First-principles data

CaMgO2 in Pnma, electrons by HSE06 + spin-orbit coupling → thermopower at 900 K for a doping level of 1e+18 cm⁻³ -530 uV/K, thermopower at 900 K for a doping level of 1e+19 cm⁻³ -334 uV/K, thermopower at 900 K for a doping level of 1e+20 cm⁻³ -156 uV/K
double perovskite Ba2SmSbO6, holes by r²SCAN + spin-orbit coupling → thermopower at 900 K for a doping level of 1e+18 cm⁻³ 859 uV/K, thermopower at 900 K for a doping level of 1e+19 cm⁻³ 661 uV/K, thermopower at 900 K for a doping level of 1e+20 cm⁻³ 463 uV/K, thermopower at 900 K for a doping level of 1e+21 cm⁻³ 264 uV/K
tetragonal BaSrOTe in P4/nmm, electrons by HSE06 + spin-orbit coupling → thermopower at 900 K for a doping level of 1e+18 cm⁻³ -529 uV/K, thermopower at 900 K for a doping level of 1e+19 cm⁻³ -333 uV/K, thermopower at 900 K for a doping level of 1e+20 cm⁻³ -150 uV/K
orthorhombic Sr2BiAlS5 in Cmc21, holes by r²SCAN + spin-orbit coupling → thermopower at 900 K for a doping level of 1e+18 cm⁻³ 731 uV/K, thermopower at 900 K for a doping level of 1e+19 cm⁻³ 533 uV/K, thermopower at 900 K for a doping level of 1e+20 cm⁻³ 335 uV/K, thermopower at 900 K for a doping level of 1e+21 cm⁻³ 140 uV/K
CrB-type VB, electrons by HSE06 + spin-orbit coupling → thermopower at 900 K for a doping level of 1e+18 cm⁻³ -40 uV/K, thermopower at 900 K for a doping level of 1e+19 cm⁻³ -40 uV/K, thermopower at 900 K for a doping level of 1e+20 cm⁻³ -39 uV/K, thermopower at 900 K for a doping level of 1e+21 cm⁻³ -38 uV/K
monoclinic AgCdAlTe3 in Cm, holes by HSE06 + spin-orbit coupling → thermopower at 900 K for a doping level of 1e+18 cm⁻³ 623 uV/K, thermopower at 900 K for a doping level of 1e+19 cm⁻³ 426 uV/K, thermopower at 900 K for a doping level of 1e+20 cm⁻³ 234 uV/K, thermopower at 900 K for a doping level of 1e+21 cm⁻³ 72 uV/K
trigonal CaTiWO6 in P-31c, electrons by r²SCAN + spin-orbit coupling (remark: The electrons are so heavy that they may hop rather than move in bands, which the calculation assumes) → thermopower at 900 K for a doping level of 1e+18 cm⁻³ -925 uV/K, thermopower at 900 K for a doping level of 1e+19 cm⁻³ -727 uV/K, thermopower at 900 K for a doping level of 1e+20 cm⁻³ -529 uV/K, thermopower at 900 K for a doping level of 1e+21 cm⁻³ -330 uV/K
rhombohedral BaPtF6 in R-3m, electrons by r²SCAN + spin-orbit coupling → thermopower at 900 K for a doping level of 1e+18 cm⁻³ -867 uV/K, thermopower at 900 K for a doping level of 1e+19 cm⁻³ -669 uV/K, thermopower at 900 K for a doping level of 1e+20 cm⁻³ -470 uV/K, thermopower at 900 K for a doping level of 1e+21 cm⁻³ -271 uV/K
P2Te2O9 in Cc, holes by r²SCAN + spin-orbit coupling → thermopower at 900 K for a doping level of 1e+18 cm⁻³ 787 uV/K, thermopower at 900 K for a doping level of 1e+19 cm⁻³ 588 uV/K, thermopower at 900 K for a doping level of 1e+20 cm⁻³ 390 uV/K, thermopower at 900 K for a doping level of 1e+21 cm⁻³ 195 uV/K
In2F3 in C2/m, holes by r²SCAN + spin-orbit coupling → thermopower at 900 K for a doping level of 1e+18 cm⁻³ 663 uV/K, thermopower at 900 K for a doping level of 1e+19 cm⁻³ 469 uV/K, thermopower at 900 K for a doping level of 1e+20 cm⁻³ 274 uV/K, thermopower at 900 K for a doping level of 1e+21 cm⁻³ 96 uV/K
orthorhombic Bi2Se3 in Pnma, holes by HSE06 + spin-orbit coupling → thermopower at 900 K for a doping level of 1e+18 cm⁻³ 256 uV/K, thermopower at 900 K for a doping level of 1e+19 cm⁻³ 524 uV/K, thermopower at 900 K for a doping level of 1e+20 cm⁻³ 338 uV/K, thermopower at 900 K for a doping level of 1e+21 cm⁻³ 152 uV/K
cubic ordered Hg0.25Cd0.75S in P-43m, holes by HSE06 + spin-orbit coupling → thermopower at 900 K for a doping level of 1e+18 cm⁻³ 730 uV/K, thermopower at 900 K for a doping level of 1e+19 cm⁻³ 532 uV/K, thermopower at 900 K for a doping level of 1e+20 cm⁻³ 335 uV/K, thermopower at 900 K for a doping level of 1e+21 cm⁻³ 154 uV/K
CsTmS2 in R-3m, electrons by HSE06 → thermopower at 900 K for a doping level of 1e+18 cm⁻³ -649 uV/K, thermopower at 900 K for a doping level of 1e+19 cm⁻³ -451 uV/K, thermopower at 900 K for a doping level of 1e+20 cm⁻³ -257 uV/K, thermopower at 900 K for a doping level of 1e+21 cm⁻³ -96 uV/K
rhombohedral SrHgO2 in R-3m, electrons by HSE06 + spin-orbit coupling → thermopower at 900 K for a doping level of 1e+18 cm⁻³ -757 uV/K, thermopower at 900 K for a doping level of 1e+19 cm⁻³ -559 uV/K, thermopower at 900 K for a doping level of 1e+20 cm⁻³ -362 uV/K, thermopower at 900 K for a doping level of 1e+21 cm⁻³ -174 uV/K
langasite-type La3Ga5ZrO14, electrons by HSE06 + spin-orbit coupling → thermopower at 900 K for a doping level of 1e+18 cm⁻³ -532 uV/K, thermopower at 900 K for a doping level of 1e+19 cm⁻³ -336 uV/K, thermopower at 900 K for a doping level of 1e+20 cm⁻³ -156 uV/K
monoclinic Ba2TiO4 in P21/c, holes by r²SCAN + spin-orbit coupling → thermopower at 900 K for a doping level of 1e+18 cm⁻³ 778 uV/K, thermopower at 900 K for a doping level of 1e+19 cm⁻³ 580 uV/K, thermopower at 900 K for a doping level of 1e+20 cm⁻³ 382 uV/K, thermopower at 900 K for a doping level of 1e+21 cm⁻³ 188 uV/K
hexagonal BaHgSn in P63/mmc, holes by r²SCAN + spin-orbit coupling (remark: The undoped crystal's own electrons and holes change the coefficient by 10 μV/K or more up to 10²⁰ per cm³ at 300 K, up to 10²⁰ at 600 K and up to 10²⁰ at 900 K, and the second set's often at heavier doping and lower temperature too. Those values, of which some even have their sign reversed, hang on the overlap, and on giving electrons and holes the same relaxation time. r2SCAN can close a real gap. HSE06 gives these bands no gap) → thermopower at 900 K for a doping level of 1e+18 cm⁻³ -36 uV/K, thermopower at 900 K for a doping level of 1e+19 cm⁻³ -34 uV/K, thermopower at 900 K for a doping level of 1e+20 cm⁻³ -14 uV/K, thermopower at 900 K for a doping level of 1e+21 cm⁻³ 65 uV/K
monoclinic Rb2U2O7 in P21/c, holes by r²SCAN + spin-orbit coupling → thermopower at 900 K for a doping level of 1e+18 cm⁻³ 756 uV/K, thermopower at 900 K for a doping level of 1e+19 cm⁻³ 561 uV/K, thermopower at 900 K for a doping level of 1e+20 cm⁻³ 363 uV/K, thermopower at 900 K for a doping level of 1e+21 cm⁻³ 167 uV/K
Ba2BiSbO6 in C2/m, electrons by HSE06 + spin-orbit coupling → thermopower at 900 K for a doping level of 1e+18 cm⁻³ -640 uV/K, thermopower at 900 K for a doping level of 1e+19 cm⁻³ -443 uV/K, thermopower at 900 K for a doping level of 1e+20 cm⁻³ -255 uV/K, thermopower at 900 K for a doping level of 1e+21 cm⁻³ -104 uV/K
monoclinic Te2O5 in P21, electrons by HSE06 + spin-orbit coupling → thermopower at 900 K for a doping level of 1e+18 cm⁻³ -664 uV/K, thermopower at 900 K for a doping level of 1e+19 cm⁻³ -466 uV/K, thermopower at 900 K for a doping level of 1e+20 cm⁻³ -271 uV/K, thermopower at 900 K for a doping level of 1e+21 cm⁻³ -96 uV/K
montroydite (HgO), holes by HSE06 + spin-orbit coupling → thermopower at 900 K for a doping level of 1e+18 cm⁻³ 806 uV/K, thermopower at 900 K for a doping level of 1e+19 cm⁻³ 608 uV/K, thermopower at 900 K for a doping level of 1e+20 cm⁻³ 410 uV/K, thermopower at 900 K for a doping level of 1e+21 cm⁻³ 219 uV/K
monoclinic AgCuO2 in C2/m, holes by HSE06 + spin-orbit coupling → thermopower at 900 K for a doping level of 1e+18 cm⁻³ -26 uV/K, thermopower at 900 K for a doping level of 1e+19 cm⁻³ 357 uV/K, thermopower at 900 K for a doping level of 1e+20 cm⁻³ 410 uV/K, thermopower at 900 K for a doping level of 1e+21 cm⁻³ 219 uV/K
LaTaO4 in Pbca, electrons by HSE06 + spin-orbit coupling → thermopower at 900 K for a doping level of 1e+18 cm⁻³ -639 uV/K, thermopower at 900 K for a doping level of 1e+19 cm⁻³ -440 uV/K, thermopower at 900 K for a doping level of 1e+20 cm⁻³ -242 uV/K, thermopower at 900 K for a doping level of 1e+21 cm⁻³ -62 uV/K
monoclinic RbLu(SO4)2 in P2/c, holes by r²SCAN + spin-orbit coupling (remark: The holes are so heavy that they may hop rather than move in bands, which the calculation assumes) → thermopower at 900 K for a doping level of 1e+18 cm⁻³ 881 uV/K, thermopower at 900 K for a doping level of 1e+19 cm⁻³ 683 uV/K, thermopower at 900 K for a doping level of 1e+20 cm⁻³ 484 uV/K, thermopower at 900 K for a doping level of 1e+21 cm⁻³ 286 uV/K